1. Si4 V1 W1 in C2/m, uniaxial strain ∥ [010]: +2%: SevenNet-0 (machine-learned potential) total energy per atom referenced to zero strain 2.645 meV per atom, tension-positive uniaxial stress 3.158 GPa